DFT results

Task: estimate the ωB97M-V/SMD//B3LYP-D4 with no outer waters result for [Ta(H2P2O7)(OH)3(H2O)] (solvent: water) (distorted octahedral, singlet, ligand bound by 2 phosphoryl O, protonated at phosphoryl O ×2; ligand, in any protonation state: pyrophosphate).
Answer: lowest Wiberg bond order from Ta to the ligand's phosphoryl O 0.53, highest Wiberg bond order from Ta to the ligand's phosphoryl O 0.55, lowest Ta–OH Wiberg bond index 0.99, largest Ta–O(hydroxo) Wiberg bond index 1.01 and Wiberg bond index (WBI) of the Ta–water bond 0.34